{"compound": "TiZrHfTe3S3", "space_group": "No. 1", "method": "r2SCAN+rVV10", "remark": "doubtful: it includes the strain energy of another functional's geometry", "E_form [eV atom⁻¹]": -1.34}
{"compound": "SnAlY", "space_group": "No. 187", "method": "r2SCAN meta-GGA", "E_form [eV atom⁻¹]": -0.51}
{"compound": "Au5Ca", "space_group": "No. 216", "method": "DFT-LDA", "remark": "doubtful: it includes the strain energy of another functional's geometry", "E_form [eV atom⁻¹]": -0.39}
{"compound": "AuMgRbTe2", "space_group": "No. 67", "method": "SOGGA", "E_form [eV atom⁻¹]": -0.63}
{"compound": "NaBO2", "space_group": "No. 15", "method": "DFT-LDA", "remark": "doubtful: it includes the strain energy of another functional's geometry", "E_form [eV atom⁻¹]": -2.45, "observed": "Na2B2O4 (R-3c): formation enthalpy -471.8 kcal/mol (298 K)"}
{"compound": "AlCuRu", "space_group": "No. 63", "method": "r2SCAN meta-GGA", "E_form [eV atom⁻¹]": -0.20}
{"compound": "Rb2AgAlBr6", "space_group": "Fm-3m", "method": "SevenNet-l3i5 (machine-learned potential)", "E_form [eV atom⁻¹]": -1.30}
{"compound": "SnHf3Zn4O12", "space_group": "No. 2", "method": "r2SCAN meta-GGA", "E_form [eV atom⁻¹]": -2.54}